We ran r2SCAN+rVV10 on a calcium substitutional on antimony (CaSb) in rhombohedral Sb2Te3 and found that its Bader charge of the Ca atom (defect charge -1) is 1.42 e.